DFT results

[DFT (r2SCAN)] IrPdO2 (R-3m): intrinsic resistivity at 300 K = 22.8 micro-ohm cm